[PBEsol] Pt7Ir in Cmmm, (001)-plane biaxial strain: -0.5%: density of states within about 0.2 eV of the Fermi level = 1.639 states/eV per atom, energy relative to the unstrained cell = 0.744 meV/atom, mean in-plane stress, positive in tension = -1.632 GPa
[SCAN] TiHfPb2O6 in P4mm, (001)-plane biaxial strain: -1%: volume = 13.3 Å³/atom